Task: estimate the HSE06-D3//r2SCAN+rVV10 result for CH3 on the fully Si–H terminated Si(111) surface (coverage 0.87 per nm², reacted: CH4 (with H from the surface, unbound)) (remark: not checked against measurements; other products may be lower).
Answer: reactive adsorption energy from the gas (negative if exothermic) -1.45 eV

Task: estimate the r2SCAN result for an O atom (bonded to 2 Ga and 1 Zn; to 2 Ga and 2 Zn without the defect; 3.10 Å from the defect) at an O vacancy (charge +2; the missing O was bonded to 2 Ga and 1 Zn; nearest metals Ga at 2.0 Å, Ga at 2.1 Å, Zn at 2.5 Å, Ga at 3.6 Å and Zn at 3.7 Å) in non-crystalline Ga-Zn oxide of metal composition Ga:Zn = 5:1 (remark: not checked against measurements; a learned potential made the glass; without the cell's charged background, about 0.2 eV higher per unit of positive charge; with the core hole its sign may differ).
Answer: initial-state ΔBE(O 1s) vs. the O mean in the defect-free film -0.27 eV and O 1s binding energy shift without final-state effects, relative to the same atom in the absence of the defect 0.33 eV

Q: What does r2SCAN give for an unsupported 0.21-nm-thick nanosheet with (110) faces, made of osmium monosilicide (Pm-3m, no. 221) (1-atom-thick layer) (remark: magnetic here, unlike the bulk, perhaps spuriously)?
A: The DOS at E_F is 0.661 states/(eV atom).

Task: estimate the r2SCAN on HSE06 geometries result for a F-on-O substitution next to a Sc-on-Hf substitution (F_O–Sc_Hf) in HZO (Pc, no. 7) (polar orthorhombic phase, Hf and Zr in alternate (001) planes, charge -1, spin 1/2, on the O site with 2 Hf and 1 Zr at a mean 2.11 Å, about C1 symmetry, nucleus: Zr with 6 O at 2.08 to 2.27 Å and 1 F at 2.34 Å, with the most spin).
Answer: spin density integrated over the atom's Voronoi cell 0.418 electrons

Task: estimate the RPBE//rev-vdW-DF2 result for the reaction TiF4(g) + 7/3 (CH3)2NNH2(g) → TiN(s) + 7/3 CH3NCH2(g) + 1/6 N2(g) + NH3(g) + 4 HF(g) (remark: this method missed its lab check, putting depositions too far uphill).
Answer: E_elec(products) − E_elec(reactants) 2.34 eV, Gibbs reaction energy at 200 °C, all gases at 1 bar each -0.88 eV, Gibbs reaction energy at 300 °C, all gases at 1 bar each -1.47 eV and Gibbs reaction energy at 400 °C, all gases at 1 bar each -2.07 eV

Q: What does r2SCAN give for a Zn atom (with a share of the trapped electrons; neighbours O at 1.96 and 2.02 Å; H at 1.76 Å; nearest metal Zn at 2.51 Å; 1.71 Å from the defect) at an O vacancy with one H 2.7 Å away (charge -1; as H on metal; the missing O was bonded to 4 Zn; the metals nearest to the vacant site are Zn at 1.6 Å, Zn at 1.7 Å, Zn at 1.7 Å, Zn at 2.8 Å and Zn at 3.1 Å) in non-crystalline In-Zn oxide of metal composition In:Zn = 1:5 (remark: not checked against measurements; a learned potential made the glass; metals trap two of the electrons, and in HSE06 such forms are almost never as stable as charge +1; without the cell's charged background, about 0.2 eV higher per unit of positive charge; with the core hole its sign may differ)?
A: The initial-state ΔBE(Zn 1s) vs. the Zn mean in the defect-free film is 1.25 eV and the Zn 1s binding energy shift without final-state effects, relative to the same atom in the absence of the defect is 0.92 eV.

Task: estimate the ωB97M-V//ωB97X-D3(BJ) result for the gas-phase dissociation Fe(CO)4(NMe3)⁺ → Fe(CO)4 + NMe3⁺ (remark: not checked against measurements; the double hybrid and the other functionals disagree; a ground state's spin is unsure).
Answer: dissociation energy D_0 2.44 eV

Task: estimate the G0W0@ωB97X-D3(BJ)//ωB97X-D3(BJ) result for gaseous ZrCl2(OH) (name: dichloro(hydroxo)zirconium) (remark: not checked against measurements).
Answer: ionization energy of occupied level 1, counted from the highest, degenerate levels grouped 7.6 eV, ionization energy of occupied level 2, counted from the highest, degenerate levels grouped 11.8 eV, ionization energy of occupied level 3, counted from the highest, degenerate levels grouped 12.1 eV, ionization energy of occupied level 4, counted from the highest, degenerate levels grouped 12.3 eV, ionization energy of occupied level 5, counted from the highest, degenerate levels grouped 13.0 eV and ionization energy of occupied level 6, counted from the highest, degenerate levels grouped 13.1 eV

Task: estimate the LAK on r2SCAN geometries result for an O atom (neighbours Ga at 1.88 Å (which has 3 O), In at 2.10 Å (5 O), In at 2.15 Å (5 O); 3.01 Å from the defect) at an O vacancy with one H 2.3 Å away (charge -1; as H on metal; the missing O was bonded to 1 In and 2 Ga; the metals nearest to the vacant site are Ga at 1.7 Å, In at 1.7 Å, Ga at 2.2 Å, Zn at 3.2 Å and In at 3.2 Å) in amorphous mixed oxide of indium, gallium and zinc in the atomic proportions 2:1:1 (remark: such values missed their lab check; a learned potential made the glass; it may ionize in a larger cell; metals trap two of the electrons, and in HSE06 such forms are almost never as stable as charge +1).
Answer: ¹⁷O quadrupole coupling constant (C_Q) 4.07 MHz and quadrupolar asymmetry parameter η_Q 0.46

Task: estimate the LAK ΔSCF on r2SCAN geometries result for a Zn atom (neighbours O at 1.91, 1.94, 1.98 and 2.15 Å; nearest metal Zn at 2.89 Å; 2.56 Å from the defect) at interstitial H (charge +1; as a hydroxyl; nearest metals Ga at 2.3 Å, Zn at 2.6 Å, Zn at 2.6 Å, Ga at 3.1 Å and Zn at 3.1 Å) in non-crystalline Ga-Zn oxide of metal composition Ga:Zn = 2:1 (remark: not checked against measurements; a learned potential made the glass; without the cell's charged background, about 0.2 eV higher per unit of positive charge).
Answer: ΔE_B(Zn 2p) with respect to the pristine-film Zn average 0.19 eV

Q: What does TASK give for a nitrogen dangling bond with three Ga neighbours plus an added F atom, near the interface of a HfO2 on GaN(0001) stack (d = 1.2 Å into GaN, interface 2: N-polar GaN(000-1)/HfO2) (remark: one site in one model; one charge is only metastable; a lower structure may be missing; the passivant also bonds to other atoms; the passivant doesn't stay bonded at the defect; the defect moves or rebonds away from this site; the same calculation in HSE06 missed its lab check)?
A: The (0/-1) charge transition level above the VBM of GaN is -0.33 eV.

Q: What does r2SCAN+rVV10 give for the reaction Si-O + H2S → Si-SH + H-O of one molecule with one Si-O bond in borophosphosilicate glass with three B and two P to 14 Si (modelled as Si28B6P4O75) (at one 1.62 Å bond picked for a low transition state, with the attacked Si bonded to 4 O, and the leaving O to 2 Si at an angle of 144° to the bond) (remark: the glass is a bond-switching model)?
A: The ZPE correction to the energy of the reactant complex (relative to the isolated molecule and pristine glass) is 0.06 eV, the transition-state ΔZPE with respect to the free molecule and the bare glass is -0.01 eV and the ZPE correction to ΔE_rxn (relative to the separated gas molecule and glass) is 0.13 eV.